First-principles data

Compound; Space group; System; Functional; Remark; Result
ordered W0.5Mo0.5S0.5Se1.5; P3m1, No. 156; indium substituting for molybdenum, 1 in 4; PBE+D3(BJ); doubtful; "net spin moment of the cell 0.450 μB; largest spin moment on one atom 0.094 μB"
BiSbSTe2; -; neutral antimony antisite on the tellurium site (next to 2 Bi and 1 Sb) in a sheet, 20-atom cell; optB86b-vdW; doubtful: the moment doesn't fit the electron count, so bands are partly filled on this k-mesh; "net spin moment of the cell 0.601 μB; largest spin moment on one atom 0.046 μB"
Ca3PCl3; Pm-3m; neutral Cl vacancy, 28-atom cell; PBE; doubtful; net spin moment of the cell 0.999 μB
HCrO2; Pm; neutral Cr vacancy, 32-atom cell; PBE+U; -; "net spin moment of the cell 2 μB; largest spin moment on one atom 2.855 μB"
LiBaF3; Pm-3m, No. 221; cobalt substituting for lithium, 1 in 8; MS2; -; "net spin moment of the cell 2 μB; largest spin moment on one atom 1.913 μB"
ordered Ge0.75Si0.25O2; C2/m, No. 12; bismuth substituting for germanium (site 2 of 2), 16.7% Bi; r2SCAN; doubtful; "net spin moment of the cell 0.500 μB; largest spin moment on one atom 0.105 μB"
SnO; Pmn2_1, No. 31; neutral hydrogen in an interstitial position, under +2.4% of biaxial strain in the (010) plane, 32-atom cell; rVV10; -; "net spin moment of the cell 0.998 μB; largest spin moment on one atom 0.059 μB"
ordered Mg0.2Zn0.8O; I-4, No. 82; neutral zinc vacancy, 30-atom cell; PBEsol; -; "net spin moment of the cell 1.9 μB; largest spin moment on one atom 0.226 μB"
SnGeSi2O8; Cmm2; neutral Si vacancy (site 2 of 2), 24-atom cell; mBJ; -; "net spin moment of the cell 4 μB; largest spin moment on one atom 0.775 μB"
HfSnS3Se; P3m1, No. 156; bromine substituting for sulfur (site 2 of 3), 1 in 12; vdW-DF-cx; doubtful; "net spin moment of the cell 0.366 μB; largest spin moment on one atom 0.075 μB"
GaAl2BAs4; Pm, No. 6; silicon substituting for boron, 1 in 4; PBE; doubtful: the moment doesn't fit the electron count, so bands are partly filled on this k-mesh; "net spin moment of the cell 0.549 μB; largest spin moment on one atom 0.059 μB"
TaCl2I2; Immm, No. 71; neutral iodine vacancy (site 2 of 2), 30-atom cell; LDA; -; "net spin moment of the cell 0.995 μB; largest spin moment on one atom 0.214 μB"
Mg6S2Se3Te; P3m1, No. 156; bromine substituting for selenium (site 1 of 3), 1 in 12; r2SCAN; doubtful; "net spin moment of the cell 0.081 μB; largest spin moment on one atom 0.002 μB"
ordered Ge0.5Si0.5CrSe3; -; iron substituting for silicon in a sheet, 1 in 4; PBE; -; "net spin moment of the cell 28 μB; largest spin moment on one atom 2.913 μB"
WMoS4; P-6m2; neutral Mo interstitial, 24-atom cell; HSE06; doubtful; "net spin moment of the cell 0.500 μB; largest spin moment on one atom 0.146 μB"
ordered W0.5Mo0.5Se0.25Te1.75; P3m1, No. 156; neutral tungsten vacancy (next to 3 Se and 3 Te), 36-atom cell; LDA; doubtful; net spin moment of the cell 0.004 μB
willemite-II Si3N4; -; carbon substituting for nitrogen, 1 in 16; r2SCAN; -; "net spin moment of the cell 0.999 μB; largest spin moment on one atom 0.386 μB"
n = 2 Ruddlesden–Popper Sr3Ti2O7; -; nitrogen substituting for oxygen (site 3 of 3), 3.57% N; LAK; -; "net spin moment of the cell 1 μB; largest spin moment on one atom 0.559 μB"
InAl2P2As; P3m1, No. 156; sulfur substituting for phosphorus (next to 4 Al), 1 in 8; r2SCAN0; doubtful; "net spin moment of the cell 0.500 μB; largest spin moment on one atom 0.008 μB"
Ba2SnTiO6; Fm-3m, No. 225; iron substituting for titanium, 1 in 4; r2SCAN; -; "net spin moment of the cell 4 μB; largest spin moment on one atom 3.368 μB"
ordered MgSn0.5Ge0.5O3; R3, No. 146; neutral tin vacancy, 40-atom cell; PBEsol; -; "net spin moment of the cell 4 μB; largest spin moment on one atom 0.498 μB"
ordered Ge1.5Si1.5N4; P-6, No. 174; neutral nitrogen vacancy (next to 1 Ge and 2 Si), 28-atom cell; PBEsol; doubtful; "net spin moment of the cell 0.333 μB; largest spin moment on one atom 0.050 μB"
SiO2; P1, No. 1; gallium substituting for silicon (site 2 of 4), 1 in 8; PBEsol; -; "net spin moment of the cell 1 μB; largest spin moment on one atom 0.180 μB"
demicheleite-(Br) (BiSBr); Pnma; Te substituting for Br, 12.5% Te; r2SCAN+D4; -; "net spin moment of the cell 1 μB; largest spin moment on one atom 0.434 μB"